Simulation summary

| Compound | Space group | Functional | Bulk modulus K [GPa] | experiment |
|---|---|---|---|---|
| Ni3Zn4Ge4 | P-43m | r2SCAN meta-GGA | 109 | - |
| HgSe | C2/c | r2SCAN+D4 | 17 | HgSe (zincblende, F-43m): bulk modulus 51.7 GPa |
| TiPd3Pt4 | I4/mmm | r2SCAN meta-GGA | 227 | - |
| BeB4 | Im-3m | r2SCAN meta-GGA | 201 | - |